{"compound": "cubic boron arsenide", "space_group": "#216", "system": "in compression along [100], other stresses relaxed", "method": "r²SCAN", "lateral strain in the [010] direction at 12% axial compression [%]": 3.4, "lateral strain in the [010] direction at 14% axial compression [%]": 4.2, "lateral strain in the [010] direction at 16% axial compression [%]": 5.1, "lateral strain in the [010] direction at 18% axial compression [%]": 6.0, "lateral strain in the [010] direction at 20% axial compression [%]": 7.0, "lateral strain in the [010] direction at 22% axial compression [%]": 8.1}